Simulation summary

| Formula | Symmetry | Method | Calculated least direct gap [eV] | Calculated band gap with spin-orbit coupling [eV] | Calculated least direct gap with spin-orbit coupling [eV] |
|---|---|---|---|---|---|
| LiTl2InF6 (lithium thallium indium fluoride) | Fm-3m | HSE | 5.14 | 4.98 | 4.98 |